Simulation summary

Compound & Symmetry & Case & Functional & Density of states within about 0.4 eV of the Fermi energy [states/eV per atom] \\
\hline
RhSi$_{3}$Y$_{3}$ & P$\bar{1}$ & neutral point defect V$_\text{Y}$ (16-fold site), 28-site supercell & BEEF-vdW & 0.613 \\
AgAl$_{3}$Ge$_{2}$Y$_{3}$ & P31m & - & PBEsol & 0.415 \\
NbTaW$_{6}$ & Cmmm & neutral point defect Nb$_\text{Ta}$, 32-site supercell & PBEsol & 0.419 \\
Ti3AlC & R-3m & Cr substituting for Al, 1 in 7 & HSE06 & 0.410 \\